Calculations on Ni2AuSe3 (P-3m1) with r²SCAN yield an a-axis lattice constant of 7.025 Å and a cell length c of 5.031 Å.